Calculated properties

Task: estimate the HSE06 on r²SCAN geometries result for an O atom (bonded to 2 In and 1 Zn; 3.21 Å from the defect) at interstitial H (charge +1; as a hydroxyl; nearest metals Zn at 2.2 Å, In at 2.6 Å, In at 2.7 Å, In at 2.7 Å and In at 2.9 Å) in amorphous InZnO_x (In/Zn = 1/1) (remark: such values missed their lab check; a learned potential made the glass).
Answer: ¹⁷O quadrupole coupling C_Q (eQV_zz/h) 2.85 MHz